With DFT-r2SCAN, we obtain for a free-standing 0.71 nm thick (0001) film of WC (P-6m2) (5 atomic layers, both faces W-terminated, with 6.8 N atoms/nm² adsorbed in an ordered layer on the top face, 300 K, current along [1-100]) (remark: not checked against measurements) a ballistic electrical conductance per unit width with a rigid -0.2 eV shift of the Fermi level of 6.29 G₀/nm, a ballistic electrical conductance per unit width with a rigid -0.1 eV shift of the Fermi level of 6.47 G₀/nm, a ballistic electrical conductance per unit width with a rigid +0.1 eV shift of the Fermi level of 5.14 G₀/nm and a ballistic electrical conductance per unit width with a rigid +0.2 eV shift of the Fermi level of 3.97 G₀/nm. With PBEsol + non-self-consistent spin-orbit coupling on rescaled r2SCAN geometries, we obtain for a self-supporting film (orientation (111), thickness 0.78 nm) of AlOs (No. 221) (conduction along [10-1] at 300 K, 9 layers of atoms, each face ending in aluminum) (remark: not checked against measurements) a ballistic electrical conductance per unit width with a rigid -0.2 eV shift of the Fermi level of 7.09 G₀/nm, a ballistic electrical conductance per unit width with a rigid -0.1 eV shift of the Fermi level of 7.09 G₀/nm, a ballistic electrical conductance per unit width with a rigid +0.1 eV shift of the Fermi level of 7.00 G₀/nm and a ballistic electrical conductance per unit width with a rigid +0.2 eV shift of the Fermi level of 5.63 G₀/nm. With r2SCAN on rescaled PBEsol geometries, we obtain for a self-supporting film (orientation (100), thickness 1.21 nm) of nickel (Ni) (No. 225) (7-monolayer film, J ∥ [001], 300 K) (remark: not checked against measurements) a ballistic electrical conductance per unit transverse length of 25.0 G₀/nm, a G_ballistic/A of 1.59 ×10¹⁵ S/m², an area-normalized ballistic conductance relative to bulk of 0.946, a conductivity ratio σ/σ_bulk assuming equal, constant relaxation times of 0.898 and a percentage of ballistic conductance carried by majority-spin electrons of 33 %. With RPBE on rescaled r2SCAN geometries, we obtain for a self-supporting film (orientation (010), thickness 0.46 nm) of rhodium monosilicide (RhSi) (No. 62) (3-monolayer film, J ∥ [100], 300 K) (remark: not checked against measurements; functionals differ widely on its moments) a ballistic electrical conductance per unit width with a rigid -0.2 eV shift of the Fermi level of 2.01 G₀/nm, a ballistic electrical conductance per unit width with a rigid -0.1 eV shift of the Fermi level of 2.26 G₀/nm, a ballistic electrical conductance per unit width with a rigid +0.1 eV shift of the Fermi level of 3.12 G₀/nm and a ballistic electrical conductance per unit width with a rigid +0.2 eV shift of the Fermi level of 3.36 G₀/nm. With PBEsol + non-self-consistent spin-orbit coupling on rescaled r2SCAN geometries, we obtain for a self-supporting film (orientation (001), thickness 0.73 nm) of hafnium disilicide (HfSi2) (No. 63) (4-monolayer film, J ∥ [1-10], 300 K) (remark: not checked against measurements) a ballistic electrical conductance per unit transverse length of 4.77 G₀/nm, a G_ballistic/A of 0.511 ×10¹⁵ S/m², an area-normalized ballistic conductance relative to bulk of 2.02 and a conductivity ratio σ/σ_bulk assuming equal, constant relaxation times of 2.52. Calculations on a self-supporting film (orientation (10-10), thickness 0.8 nm) of Al3Pt2 (No. 164) (conduction along [0001] at 300 K, 7 layers of atoms, each face ending in aluminum) with DFT-r2SCAN (remark: not checked against measurements) yield a ballistic electrical conductance per unit transverse length of 2.35 G₀/nm, a G_ballistic/A of 0.227 ×10¹⁵ S/m², an area-normalized ballistic conductance relative to bulk of 0.709 and a conductivity ratio σ/σ_bulk assuming equal, constant relaxation times of 0.596. With DFT-r2SCAN, we obtain for a self-supporting film (orientation (101), thickness 1.27 nm) of Al3Os2 (No. 139) (atomic layers: 21, termination: Al on both faces, as-cut spacing to next Al layer: 0.59 Å, temperature: 300 K, transport direction: [010]) (remark: not checked against measurements; magnetic here, unlike the bulk, perhaps spuriously; functionals differ widely on its moments) a ballistic electrical conductance per unit transverse length of 6.63 G₀/nm, a G_ballistic/A of 0.403 ×10¹⁵ S/m², an area-normalized ballistic conductance relative to bulk of 0.755, a conductivity ratio σ/σ_bulk assuming equal, constant relaxation times of 0.644 and a percentage of ballistic conductance carried by majority-spin electrons of 54 %. With PBEsol + non-self-consistent spin-orbit coupling on rescaled r2SCAN geometries, we obtain for a self-supporting film (orientation (001), thickness 1.11 nm) of Al3Hf (No. 139) (D0₂₂ structure, 5 atomic layers, Al-terminated on both faces, 300 K, current along [110]) (remark: not checked against measurements) a ballistic electrical conductance per unit width with a rigid -0.2 eV shift of the Fermi level of 6.12 G₀/nm, a ballistic electrical conductance per unit width with a rigid -0.1 eV shift of the Fermi level of 6.20 G₀/nm, a ballistic electrical conductance per unit width with a rigid +0.1 eV shift of the Fermi level of 6.54 G₀/nm and a ballistic electrical conductance per unit width with a rigid +0.2 eV shift of the Fermi level of 5.47 G₀/nm. With RPBE on rescaled r2SCAN geometries, we obtain for a self-supporting film (orientation (112), thickness 1.09 nm) of niobium monophosphide (NbP) (No. 109) ([11-1] transport at 300 K, asymmetrically terminated film of 10 atomic planes, Nb-terminated top side decorated with ordered O adatoms at an areal density of 3.4 nm⁻²) (remark: not checked against measurements) a ballistic electrical conductance per unit width with a rigid -0.2 eV shift of the Fermi level of 1.71 G₀/nm, a ballistic electrical conductance per unit width with a rigid -0.1 eV shift of the Fermi level of 2.20 G₀/nm, a ballistic electrical conductance per unit width with a rigid +0.1 eV shift of the Fermi level of 2.08 G₀/nm and a ballistic electrical conductance per unit width with a rigid +0.2 eV shift of the Fermi level of 2.76 G₀/nm. Calculations on a self-supporting film (orientation (112), thickness 0.68 nm) of niobium monoarsenide (NbAs) (No. 109) ([11-1] transport at 300 K, asymmetrically terminated film of 6 atomic planes, Nb-terminated top side decorated with ordered Cl adatoms at an areal density of 3.2 nm⁻²) with DFT-r2SCAN (remark: not checked against measurements; magnetic here, unlike the bulk, perhaps spuriously; functionals differ widely on its moments; very sensitive to the Fermi level) yield a ballistic electrical conductance per unit width with a rigid -0.2 eV shift of the Fermi level of 0.773 G₀/nm, a ballistic electrical conductance per unit width with a rigid -0.1 eV shift of the Fermi level of 0.336 G₀/nm, a ballistic electrical conductance per unit width with a rigid +0.1 eV shift of the Fermi level of 1.57 G₀/nm and a ballistic electrical conductance per unit width with a rigid +0.2 eV shift of the Fermi level of 2.46 G₀/nm. With PBEsol on rescaled r2SCAN geometries, we obtain for a free-standing 1.07 nm thick (111) film of ScAl (Pm-3m) (11 atomic layers, both faces Al-terminated, 300 K, current along [1-21]) (remark: not checked against measurements) a ballistic electrical conductance per unit width with a rigid -0.2 eV shift of the Fermi level of 3.78 G₀/nm, a ballistic electrical conductance per unit width with a rigid -0.1 eV shift of the Fermi level of 3.76 G₀/nm, a ballistic electrical conductance per unit width with a rigid +0.1 eV shift of the Fermi level of 3.86 G₀/nm and a ballistic electrical conductance per unit width with a rigid +0.2 eV shift of the Fermi level of 1.82 G₀/nm. With PBEsol + non-self-consistent spin-orbit coupling on rescaled r2SCAN geometries, we obtain for a free-standing 2.2 nm thick (100) film of TaN (Fm-3m) (10 atomic layers, 300 K, current along [011]) (remark: not checked against measurements) a ballistic electrical conductance per unit transverse length of 32.1 G₀/nm, a G_ballistic/A of 1.14 ×10¹⁵ S/m², an area-normalized ballistic conductance relative to bulk of 0.721 and a conductivity ratio σ/σ_bulk assuming equal, constant relaxation times of 0.553. With RPBE on rescaled r2SCAN geometries, we obtain for a self-supporting film (orientation (110), thickness 3.11 nm) of copper dialuminide (CuAl2) (No. 140) (29 atomic planes, both surfaces truncated at the Al plane 1.35 Å above the next Al plane, ordered array of 4.9 F adatoms per nm² on the upper surface, current in the [1-1-1] direction at 300 K) (remark: not checked against measurements) a ballistic electrical conductance per unit transverse length of 27.8 G₀/nm, a G_ballistic/A of 0.679 ×10¹⁵ S/m², an area-normalized ballistic conductance relative to bulk of 0.700, a conductivity ratio σ/σ_bulk assuming equal, constant relaxation times of 0.555 and a ballistic conductance relative to the clean film along the same crystal direction of 0.847. With PBEsol on rescaled r2SCAN geometries, we obtain for a self-supporting film (orientation (100), thickness 0.73 nm) of AlPt (No. 198) (6 at. layers, each face Al/Pt-term. and cut 0.92 Å above next Al/Pt layer, ordered Cl(ads) on top face, 4.2 at./nm², T = 300 K, I ∥ higher-conductance in-plane <100>) (remark: not checked against measurements) a ballistic electrical conductance per unit transverse length of 3.56 G₀/nm, a G_ballistic/A of 0.377 ×10¹⁵ S/m², an area-normalized ballistic conductance relative to bulk of 1.81, a conductivity ratio σ/σ_bulk assuming equal, constant relaxation times of 1.64 and a ballistic conductance relative to the clean film along the same crystal direction of 0.787. With PBEsol on rescaled r2SCAN geometries, we obtain for a self-supporting film (orientation (111), thickness 0.87 nm) of titanium disilicide (TiSi2) (No. 70) (a the shortest and c the longest lattice parameter, 14-atomic-layer film, Si-terminated top and bottom by a cut 0.28 Å above the next Si layer, N coverage of 4.4 atoms/nm² as an ordered layer on the top face, temperature 300 K, transport direction [10-1]) (remark: not checked against measurements) a ballistic electrical conductance per unit width with a rigid -0.2 eV shift of the Fermi level of 4.60 G₀/nm, a ballistic electrical conductance per unit width with a rigid -0.1 eV shift of the Fermi level of 4.18 G₀/nm, a ballistic electrical conductance per unit width with a rigid +0.1 eV shift of the Fermi level of 3.66 G₀/nm and a ballistic electrical conductance per unit width with a rigid +0.2 eV shift of the Fermi level of 3.75 G₀/nm. Calculations on a self-supporting film (orientation (001), thickness 1.14 nm) of tantalum monophosphide (TaP) (No. 109) (asymmetric slab of 8 atomic layers, ordered O adlayer (9 atoms/nm²) on the Ta-terminated top surface, 300 K, transport along the lower-conductivity in-plane <100> direction) with RPBE on rescaled r2SCAN geometries (remark: not checked against measurements) yield a ballistic electrical conductance per unit transverse length of 4.35 G₀/nm, a G_ballistic/A of 0.293 ×10¹⁵ S/m², an area-normalized ballistic conductance relative to bulk of 5.82 and a conductivity ratio σ/σ_bulk assuming equal, constant relaxation times of 5.53. With RPBE on rescaled r2SCAN geometries, we obtain for a self-supporting film (orientation (111), thickness 1.18 nm) of molybdenum (Mo) (No. 229) (13 atomic layers thick, top surface covered by an ordered chlorine overlayer at 5.8 atoms nm⁻², T = 300 K, current ∥ [10-1]) (remark: not checked against measurements) a ballistic electrical conductance per unit transverse length of 6.45 G₀/nm, a G_ballistic/A of 0.420 ×10¹⁵ S/m², an area-normalized ballistic conductance relative to bulk of 0.359, a conductivity ratio σ/σ_bulk assuming equal, constant relaxation times of 0.112 and a ballistic conductance relative to the clean film along the same crystal direction of 0.830. With PBEsol on rescaled r2SCAN geometries, we obtain for a self-supporting film (orientation (110), thickness 1.86 nm) of cobalt monosilicide (CoSi) (No. 198) (36 atomic layers thick, Si termination on both surfaces, each cut 0.58 Å above the underlying Co/Si plane, T = 300 K, I ∥ [001]) (remark: not checked against measurements; functionals differ widely on its moments) a ballistic electrical conductance per unit transverse length of 5.19 G₀/nm, a G_ballistic/A of 0.216 ×10¹⁵ S/m², an area-normalized ballistic conductance relative to bulk of 2.86, a conductivity ratio σ/σ_bulk assuming equal, constant relaxation times of 2.32 and a percentage of ballistic conductance carried by majority-spin electrons of 56 %. With DFT-r2SCAN, we obtain for a free-standing 0.71 nm thick (111) film of Al3Sc (Pm-3m) (3 atomic layers, 300 K, current along [10-1]) (remark: not checked against measurements; very sensitive to the Fermi level) a ballistic electrical conductance per unit transverse length of 2.51 G₀/nm, a G_ballistic/A of 0.274 ×10¹⁵ S/m², an area-normalized ballistic conductance relative to bulk of 0.480 and a conductivity ratio σ/σ_bulk assuming equal, constant relaxation times of 0.176. Calculations on a free-standing 2.4 nm thick (0001) film of TaSi2 (P6222) (11 atomic layers, 300 K, current along [11-20]) with RPBE on rescaled r2SCAN geometries (remark: not checked against measurements) yield a ballistic electrical conductance per unit width with a rigid -0.2 eV shift of the Fermi level of 12.9 G₀/nm, a ballistic electrical conductance per unit width with a rigid -0.1 eV shift of the Fermi level of 14.1 G₀/nm, a ballistic electrical conductance per unit width with a rigid +0.1 eV shift of the Fermi level of 12.8 G₀/nm and a ballistic electrical conductance per unit width with a rigid +0.2 eV shift of the Fermi level of 12.2 G₀/nm. Calculations on a free-standing 1.45 nm thick (010) film of TiSi (Pnma) (8 atomic layers, 300 K, current along [001]) with DFT-r2SCAN (remark: not checked against measurements) yield a ballistic electrical conductance per unit transverse length of 4.54 G₀/nm, a G_ballistic/A of 0.242 ×10¹⁵ S/m², an area-normalized ballistic conductance relative to bulk of 1.04 and a conductivity ratio σ/σ_bulk assuming equal, constant relaxation times of 0.626. With PBEsol + non-self-consistent spin-orbit coupling on rescaled r2SCAN geometries, we obtain for a self-supporting film (orientation (0001), thickness 4.02 nm) of rhenium (Re) (No. 194) (18-monolayer film, J ∥ [11-20], 300 K) (remark: not checked against measurements; a lower magnetic state may have been missed) a ballistic electrical conductance per unit transverse length of 49.0 G₀/nm, a G_ballistic/A of 0.948 ×10¹⁵ S/m², an area-normalized ballistic conductance relative to bulk of 0.975 and a conductivity ratio σ/σ_bulk assuming equal, constant relaxation times of 0.959. Calculations on a self-supporting film (orientation (111), thickness 1.1 nm) of osmium monosilicide (OsSi) (No. 221) (conduction along [1-21] at 300 K, 13 layers of atoms, each face ending in silicon) with DFT-r2SCAN (remark: not checked against measurements) yield a ballistic electrical conductance per unit transverse length of 8.18 G₀/nm, a G_ballistic/A of 0.575 ×10¹⁵ S/m², an area-normalized ballistic conductance relative to bulk of 1.24 and a conductivity ratio σ/σ_bulk assuming equal, constant relaxation times of 0.928.